{"compound": "ordered HgGe₀.₅Si₀.₅P₂", "space_group": "I4̄", "method": "r²SCAN", "lattice thermal conductivity along the a axis at 300 K from the Boltzmann transport equation with r2SCAN [W/m-K]": 2.63, "κL along b at 300 K (r2SCAN, phonon BTE) [W/m-K]": 2.63, "κL,c(300 K) from DFT (r2SCAN) + phonon BTE [W/m-K]": 2.31, "mean free path above which phonons carry half of the heat at 300 K (Boltzmann transport, r²SCAN) [nm]": 80.3, "r2SCAN-BTE orientationally averaged lattice thermal conductivity at 300 K in the isotopically pure limit [W/m-K]": 2.58, "r2SCAN BTE 4ph share of heat-carrying phonon scattering at T = 300 K [%]": 25.8}